DFT results

Crystal  Space group  System  Theory  Remark  Result
thallium platinum bromide Tl2PtBr4  P4/mmm  -  DFT (PBEsol)  -  electron effective mass m* 0.56 m0
Zr4Sn2CN  P-3m1  neutral Zr-site vacancy (next to 3 N), 32-atom simulation cell, with respect to the elemental phases  PET-OMAD-S (machine-learned potential)  -  E_form 2.80 eV
Ta4SnC2P  P-6m2  -  DFT (PBEsol)  -  elastic stiffness coefficient c33 328.6 GPa; elastic stiffness coefficient c44 128.8 GPa; polycrystalline Poisson's ratio ν (Hill average) 0.287; longitudinal acoustic velocity (polycrystalline average) 5.210 km s⁻¹; polycrystalline transverse sound velocity 2.846 km s⁻¹; Debye characteristic temperature from elastic data 389.0 K
PtPdTeSe3(010)  Pc  12.0 Å thin film  rev-vdW-DF2  -  electronic density of states near the Fermi level (within about 0.2 eV) 0.357 states/eV per atom
Pb3Sn2S4Se(100)  I4mm  6.2 Å thin film  hybrid DFT (HSE06)  doubtful: the cells may differ in a second way, such as a distortion that only some of them made, so their differences needn't come from the stated change  theoretical smallest valence-to-conduction band gap at the same k-point 1.229 eV
zirconium titanium tin sulfide ZrTi2Sn2S10  C2/m  atomically thin sheet, 1 layer thick  rVV10  -  cleavage energy Ecl 0.36 J/m^2
Sc4SnBi  Imma  -  DFT (PBEsol)  -  mean atomic volume 23.4 Å³ per atom
pucherite (BiVO4)  -  (010) face, 11.9 Å thin film  rMS-RPBEl  -  CBM depth below vacuum 4.47 eV
wolframite InTaO4  P2/c  C-for-O substitution (next to 1 In and 2 Ta), 1 of 16 replaced  hybrid DFT (HSE06)  -  substitution energy 8.42 eV
CaH2ZnSiO5  Cc  F-for-O substitution (site 5 of 5), 1 of 20 replaced  DFT (r2SCAN)  -  unit cell dimension a 5.124 Å; b 16.02 Å; c 5.459 Å; average distance from the impurity site to the 2 nearest atoms 1.985 Å; change in average atomic volume 2.084 %
intermetallic Fe2CoPt3(110)  P2/m  9.2 Å thin film  hybrid DFT (HSE06)  -  net magnetic moment μ 1.74 Bohr magnetons per atom
intermetallic RhCu5(010)  C2/m  3.6 Å thin film  DFT (PBEsol)  -  surface energy 1.99 J/m^2
ordered Cd0.4Hg0.4Zn0.2S(100)  I-4m2  8.1 Å thin film  hybrid DFT (HSE06)  -  CBM depth below vacuum 4.21 eV
aluminum rhodium oxide Al11RhO18  Cm  pair in the close arrangement  hybrid DFT (HSE06)  -  theoretical maximum gap around the Fermi energy 4.442 eV; theoretical energy of the lowest unoccupied state relative to the highest occupied state 4.442 eV; defect–defect interaction energy (negative if attractive) 0.116 eV
intermetallic UNi4Al  F-43m  In-for-Al substitution, 1 of 4 replaced  hybrid DFT (HSE06)  -  substitution energy 0.68 eV
SrYAuSe2S  Pm  -  PET-OMAD-S (machine-learned potential)  -  Hill-averaged shear modulus GH 25.75 GPa; Young's modulus (Voigt–Reuss–Hill average) 66.01 GPa; maximum phonon frequency at Γ (simulation cell) 251.0 cm⁻¹; polycrystalline Poisson's ratio ν (Hill average) 0.281; longitudinal acoustic velocity (polycrystalline average) 3.646 km s⁻¹; polycrystalline transverse sound velocity 2.011 km s⁻¹